The ligand transfer F* + SiF3Cl → Cl* + SiF4, which hands Cl to a top Zn atom (originally bonded to 4 F and 1 O) on fluorinated wurtzite ZnO(10-10), with 11.9 F per nm² (1.34 nm² cell) was studied in r2SCAN+rVV10 (remark: other bonds change too; the product has a lower form; the surface is metastable, as it has a lower form), where its zero-point correction to the reaction energy (from the separated reactants to the separated products) equals 0.02 eV.

The reaction Hf-O + HBr → Hf-Br + H-O of one molecule with one Hf-O bond in HfAl2O5 in non-crystalline form (at one 2.07 Å bond picked as typical, with the attacked Hf bonded to 7 O, and the leaving O to 1 Al and 2 Hf at angles of 109° and 114° to the bond) was studied in r2SCAN+rVV10 (remark: a learned potential made the glass; other bonds change too; the molecule splits at another bond first; the attacked bond doesn't fully break), where its zero-point correction to the reaction energy (from the free gas and the empty glass) equals 0.16 eV.

The reaction Al-O + H2 → Al-H + H-O of one molecule with one Al-O bond in LaAlO3 in non-crystalline form (at one 1.71 Å bond picked for a low product, with the attacked Al bonded to 4 O, and the leaving O to 1 Al and 2 La at angles of 128° and 130° to the bond) was studied in r2SCAN+rVV10 (remark: a learned potential made the glass; other bonds change too; the molecule splits at another bond first; the attacked bond doesn't fully break), where its zero-point correction to the reaction energy (from the free gas and the empty glass) equals 0.26 eV.

The etch step F2(g) → F (on 1 O and 1 Zr) + F (on 1 Zr), with the surface's Zr-O parted (F2 breaking its F-F bond) on bare monoclinic ZrO2(-111) (1.33 nm² cell) was studied in r2SCAN+rVV10, where its zero-point correction to the reaction energy (from the separated reactants to the product) equals 0.04 eV.

Within r2SCAN+rVV10, the reaction Br* + H* → HBr(g) (recombinative desorption) at facing atoms of two dimer rows (Ge-Br and Ge-H) on otherwise clean Ge(001)-2×1 (2.56 nm² cell) is found to have a zero-point correction to the reaction energy (to the separated products) of -0.06 eV.

Within r2SCAN+rVV10, the etch step (*Si)GeF3 + HF(g) → *SiH + GeF4(g) (HF breaking the last Ge-Si back bond; once the site has reacted with 2 F2) on (2×1) Si0.5Ge0.5(100) with one fluorine atom chemisorbed on each atom of the surface dimers (at the Ge that starts bonded to F at 1.70, F at 1.76, F at 1.76, F at 2.27 and Si at 2.37 Å, whose 2.37 Å bond breaks, 1.22 nm² cell) (remark: may include the relief of strain in an etched pit; one random arrangement of the alloy; other bonds change too) is found to have a zero-point correction to the reaction energy (from the separated reactants to the separated products) of 0.00 eV.

Within r2SCAN+rVV10, the etch step *GaF + *N + HF(g) + HF(g) → *GaF-F + *N-H + HF(g), where F is shared with Ga (HF splitting its H-F bond over GaF and N, with a second HF as the proton's relay) on GaN(0001), with three F for every four top Ga atoms (at a site where one N atom starts bonded to Ga at 1.95, Ga at 1.97, Ga at 1.98, Ga at 1.99 Å, 1.05 nm² cell) (remark: other bonds change too; the polar slab has an unscreened field) is found to have a zero-point correction to the reaction energy (from the separated reactants to the separated products) of 0.13 eV.

The reaction Sn-O + HCl → Sn-Cl + H-O of one molecule with one Sn-O bond in SnO2 in non-crystalline form (at one 1.97 Å bond picked for a low product, with the attacked Sn bonded to 5 O, and the leaving O to 2 Sn at an angle of 142° to the bond) was studied in r2SCAN+rVV10 (remark: a learned potential made the glass; other bonds change too; the molecule falls apart with no barrier; the attacked bond doesn't fully break), where its zero-point correction to the reaction energy (from the free gas and the empty glass) equals 0.17 eV.

The etch step *NH + HCl(g) → Cl (on 2 W) + *NH-H (HCl splitting its H-Cl bond; once the site has reacted with 1 HCl) on bare tetragonal W2N(001), of the β-Mo2N type (1.46 nm² cell) was studied in r2SCAN+rVV10 (remark: the product is barely a minimum; the reference surface relaxed to a lower form; the surface is metastable, as it has a lower form), where its zero-point correction to the reaction energy (from the separated reactants to the product) equals 0.12 eV.

Within r2SCAN+rVV10, the reaction Si-O + NH3 → Si-NH2 + H-O of one molecule with one Si-O bond in HfSiO4 in non-crystalline form (at one 1.59 Å bond picked as typical, with the attacked Si bonded to 4 O, and the leaving O to 1 Si and 1 Hf at an angle of 157° to the bond) (remark: a learned potential made the glass; other bonds change too; the attacked bond doesn't fully break) is found to have a zero-point correction to the reaction energy (from the free gas and the empty glass) of 0.08 eV.

Within r2SCAN+rVV10, the etch step *CoF + *F → CoF2(g) (the Co is an adatom, and takes F from the terrace) on Co(0001) with 10.7 F/nm² on the terrace (0.84 nm² cell) (remark: the open-shell product is less sure) is found to have a zero-point correction to the reaction energy (to the separated products) of -0.01 eV.

Within r2SCAN+rVV10, the etch step (*N)3Si(NH2) + HCl(g) → (*N)3SiCl + NH3(g) (HCl replacing NH2) on a-Si3N4 with 4.3 NH2/nm² and 4.3 NH/nm² (at the Si that starts bonded to N at 1.73, N at 1.73, N at 1.79 and N at 1.79 Å, whose 1.73 Å bond breaks, 1.16 nm² cell) (remark: its edge-sharing tetrahedra may be unusually reactive; one patch of a glass that a learned potential made; one site of one small amorphous model; the surface is metastable, as it has a lower form) is found to have a zero-point correction to the reaction energy (from the separated reactants to the separated products) of 0.06 eV.

The reaction NH2N(CH3)2(g) → NH2* + N(CH3)2* (dissociative adsorption) at the two atoms of one dimer (bare As and bare As) on clean GaAs(001)-c(4×4)β (the dimer is the middle one of its block, 1.28 nm² cell) was studied in r2SCAN+rVV10 (remark: other bonds change too), where its zero-point correction to the reaction energy (from the separated reactants to the product) equals -0.04 eV.

The reaction Ge-Se + H2O → Ge-OH + H-Se of one molecule with one Ge-Se bond in GeSe in non-crystalline form (at one 2.37 Å bond picked as typical, with the attacked Ge bonded to 2 Se and 2 Ge, and the leaving Se to 2 Ge at an angle of 107° to the bond) was studied in r2SCAN+rVV10 (remark: a learned potential made the glass), where its zero-point correction to the reaction energy (from the free gas and the empty glass) equals 0.00 eV.

The reaction Ga-O + NH3 → Ga-NH2 + H-O of one molecule with one Ga-O bond in amorphous Ga2O3 (at one 1.79 Å bond picked for a low transition state and for a low product, with the attacked Ga bonded to 4 O, and the leaving O to 2 Ga at an angle of 103° to the bond) was studied in r2SCAN+rVV10 (remark: a learned potential made the glass; other bonds change too; the attacked bond doesn't fully break; includes a lasting rearrangement of the glass), where its zero-point correction to the reaction energy (from the free gas and the empty glass) equals 0.12 eV.

Within r2SCAN+rVV10, the etch step (*Si)(*SiH)2SiH + Cl2(g) → (*Si)(*SiH)SiHCl + *SiHCl (Cl2 breaking the Si-Si chain bond) on Si(110), with one H on each top Si atom (1.25 nm² cell) is found to have a zero-point correction to the reaction energy (from the separated reactants to the product) of 0.08 eV.

Within r2SCAN+rVV10, the reaction O-H* + Al(acac)3 → O-Al(acac)2* + Hacac (first ligand exchange) on hydroxylated α-Al2O3(0001) surface with 15.3 nm⁻² of bridging OH (1.37 nm² cell) (remark: other bonds change too) is found to have a zero-point correction to the reaction energy (from the separated reactants to the separated products) of -0.03 eV.

Within r2SCAN+rVV10, the reaction O-Hf(NEtMe)3* + O → O-HfO(NEtMe)2* + NEtMe (ligand's substitution by a radical; following O-H* + Hf(NEtMe)4 → O-Hf(NEtMe)3* + HNEtMe; the grafted Hf is bonded to two O of the surface) on hydroxylated monoclinic HfO2(-111) surface with terminal and bridging OH densities of 2.3 and 2.3 nm⁻², respectively (1.31 nm² cell) is found to have a zero-point correction to the reaction energy (from the separated reactants to the separated products) of -0.05 eV.

Within r2SCAN+rVV10, the reaction La-O + CH3OH → La-OCH3 + H-O of one molecule with one La-O bond in La2O3 in non-crystalline form (at one 2.48 Å bond picked as typical, with the attacked La bonded to 7 O, and the leaving O to 4 La at angles of 93°, 98° and 103° to the bond) (remark: a learned potential made the glass; other bonds change too; the molecule falls apart with no barrier; the attacked bond doesn't fully break) is found to have a zero-point correction to the reaction energy (from the free gas and the empty glass) of 0.11 eV.

Within r2SCAN+rVV10, the ligand transfer F* + AlCl(CH3)2 → CH3* + AlFCl(CH3), which hands CH3 to a top In atom (originally bonded to 3 O and 3 F; already with 1 CH3 in place of as many F) on F-terminated bixbyite In2O3(111) (3.4 F nm⁻²) (1.78 nm² cell) (remark: the ligand ends on another atom) is found to have a zero-point correction to the reaction energy (from the separated reactants to the separated products) of 0.02 eV.